Computed values

Calculations on a 2D form of MoNbSe3Te in Pmn2_1, no. 31 (1 layer) with MS-PBEl (remark: doubtful) yield a work function of 5.41 eV.
Calculations on a slab model of the (110) surface of Zn2Ag6Au (about 11 Å thick (on the ordered crystal's own axes)) with DFT (r2SCAN) yield a work function of 4.14 eV.
Calculations on a (010) film of Mg5Rh6Bi (about 13 Å thick ({110} on the underlying cubic axes)) with DFT (r2SCAN) yield a work function of 4.27 eV.
Calculations on a (110)-oriented surface of Ni4PdSc5 in P4/mmm, no. 123 (4.5 Å film) with r²SCAN+rVV10 yield a work function of 3.35 eV.